DFT results

the reaction CH2CH* + O* → CH2C* + OH* on Ru(10-15) | RPBE//rev-vdW-DF2 (remark: not checked against measurements) | energy of reaction with all species adsorbed separately -0.34 eV